{"formula": "MoPtGe", "sg": "Pnma", "xc": "HSE03+SOC", "DOS within ~0.4 eV of E_F [states/eV per atom]": 0.525}
{"formula": "Ru2Pd8Ga", "sg": "C2/m", "xc": "PET-OMat-S (machine-learned potential)", "G_H [GPa]": 58.77, "modulus of elasticity (Hill average) [GPa]": 158.5, "Poisson's ratio (Voigt–Reuss–Hill average)": 0.349, "longitudinal acoustic velocity (polycrystalline average) [km s⁻¹]": 4.717, "v_t (polycrystal) [km s⁻¹]": 2.273, "Debye temperature Θ_D from the average sound velocity [K]": 309.1}
{"formula": "Ba2PbGe2O7", "sg": "I4/mmm", "case": "under 10 GPa", "xc": "DFT (PBEsol)", "calculated smallest direct gap [eV]": 2.378}
{"formula": "LuBiAl2O6", "sg": "P4/mmm", "xc": "DFT (PBEsol)", "volume [A^3/atom]": 10.2}